Formula & Space group & Functional & Mixing energy relative to Cr₂Ru and Mo₂Ru in the Fd3̄m structure [meV atom⁻¹] \\
\hline
Cr₃MoRu₂ & R3̄m, rhombohedral & RPA@r2SCAN & 24.94 \\